Computed values

## AlCr5Mn6 (space group Cmmm, No. 65)
r2SCAN results
net magnetic moment μ: 0.61 Bohr magnetons per atom

## CoHfScZn (space group P4mm, No. 99)
r2SCAN results
net magnetic moment μ: 0.00 Bohr magnetons per atom

## H7LaMnNi4 (space group F-43m, No. 216)
r2SCAN results
net magnetic moment μ: 0.23 Bohr magnetons per atom

## Li3Te4U (space group P2/c, No. 13)
r2SCAN+rVV10 results
net magnetic moment μ: 0.00 Bohr magnetons per atom

## MnRb3S8Sc3 (space group R-3m, No. 166)
r2SCAN+rVV10 results
net magnetic moment μ: 0.00 Bohr magnetons per atom

## CoLaNaO6W (space group P2_1, No. 4)
r2SCAN+U results
net magnetic moment μ: 0.00 Bohr magnetons per atom

## Ba3LiO6Ru (space group R-3c, No. 167)
r2SCAN results
net magnetic moment μ: 0.00 Bohr magnetons per atom

## FeO3SSr2 (space group P4/nmm, No. 129)
r2SCAN results
net magnetic moment μ: 0.57 Bohr magnetons per atom

## RbGdP2S6 (space group P-1)
r2SCAN+rVV10 results
net magnetic moment μ: 0.70 Bohr magnetons per atom

## Y3Se2 (space group R-3m)
r2SCAN+rVV10 results
net magnetic moment μ: 0.21 Bohr magnetons per atom

## AlCrRu2 (space group P4/mmm, No. 123)
r2SCAN results
net magnetic moment μ: 0.00 Bohr magnetons per atom

## AlCrV6 (space group Amm2, No. 38)
r2SCAN results
net magnetic moment μ: 0.00 Bohr magnetons per atom

## Fe5ScTi4 (space group P4/mmm, No. 123)
r2SCAN results
net magnetic moment μ: 0.00 Bohr magnetons per atom

## F9O3V4 (space group P1, No. 1)
r2SCAN+U results
net magnetic moment μ: 0.19 Bohr magnetons per atom

## As2CrK3O8 (space group P-3m1, No. 164)
r2SCAN+U results
net magnetic moment μ: 0.00 Bohr magnetons per atom

## Ta5Nb2Co6 (space group R-3m)
r2SCAN results
net magnetic moment μ: 0.00 Bohr magnetons per atom

## Br4Cs2NpO2 (space group C2/m, No. 12)
r2SCAN+U results
net magnetic moment μ: 0.11 Bohr magnetons per atom

## B2Cr3W (space group Fmm2, No. 42)
r2SCAN results
net magnetic moment μ: 0.00 Bohr magnetons per atom

## F6PdZr (space group Fm-3m, No. 225)
r2SCAN results
net magnetic moment μ: 0.00 Bohr magnetons per atom

## Mn4CoAuN2 (space group P-6m2)
r2SCAN results
net magnetic moment μ: 0.00 Bohr magnetons per atom

## Mn3OF5 (space group Cmmm)
r2SCAN+U results
net magnetic moment μ: 0.00 Bohr magnetons per atom

## CaV2(HPO4)(PO4)2 (space group P21/c)
r2SCAN+U results
net magnetic moment μ: 0.00 Bohr magnetons per atom

## BaO17V10 (space group C2/c, No. 15)
r2SCAN+U results
net magnetic moment μ: 0.36 Bohr magnetons per atom

## H15Pa4 (space group I-43d, No. 220)
r2SCAN results
net magnetic moment μ: 0.26 Bohr magnetons per atom

## AcBa2O6Rh (space group C2/m, No. 12)
r2SCAN results
net magnetic moment μ: 0.20 Bohr magnetons per atom

## AsFeTi (space group Pnma, No. 62)
r2SCAN results
net magnetic moment μ: 0.00 Bohr magnetons per atom

## MoNbS10Ta3 (space group R3m, No. 160)
r2SCAN+rVV10 results
net magnetic moment μ: 0.00 Bohr magnetons per atom

## C8H24MnN2Se10Sn4 (space group I-4)
r2SCAN+rVV10 results
net magnetic moment μ: 0.00 Bohr magnetons per atom

## Rb3AgNi2F9 (space group C2/m)
r2SCAN+U results
net magnetic moment μ: 0.00 Bohr magnetons per atom

## F6GeRh (space group P-1, No. 2)
r2SCAN results
net magnetic moment μ: 0.12 Bohr magnetons per atom

## Fe3Mn (space group P6_3/mmc, No. 194)
r2SCAN results
net magnetic moment μ: 0.75 Bohr magnetons per atom

## Ba6Ag2Al (space group Fmmm)
r2SCAN+rVV10 results
net magnetic moment μ: 0.00 Bohr magnetons per atom